Simulation summary

The etch step *Al + *NH2 + HF(g) → *Al-F + NH3(g) (HF turning NH2 into NH3) on AlN(0001), with NH2 on three in four of the top Al atoms and NH3 on the rest (1.00 nm² cell) was studied in RPBE//r²SCAN+rVV10 (remark: not checked against measurements; includes a rearrangement after desorption; the polar slab has an unscreened field), where its desorption energy of the gas-phase product equals -2.29 eV. wurtzite-type GaN with magnesium substituted on 25% and tin on 25% of the cation sites (stress-free, one quasi-random Ga24Mg12Sn12N48 cell) was studied in PBEsol (remark: the same calculation in HSE06 missed its lab check), where its calculated band gap (counting any defect levels) equals 0.47 eV. B_Si in ZrSi$_{2}$(021) (Si-terminated, top-plane site) (axes c < a < b) was studied in RPBE on rescaled rev-vdW-DF2 geometries (remark: the same calculation in rev-vdW-DF2 missed its lab check on pure metals), where its ΔE$_{sub}$ (B from BH$_{3}$(g) − 3/2 H$_{2}$(g), Si to Si(s)) equals 0.37 eV and its impurity segregation energy, E(this site) − E(same site type 5.6 Å deep) equals 0.61 eV. Within B2GP-PLYP-D3(BJ)//ωB97X-D3(BJ), gaseous Sn(O)Me2 (name: dimethyloxotin) (remark: not checked against measurements; the ion is at best metastable) is found to have an adiabatic ionisation energy of 8.33 eV.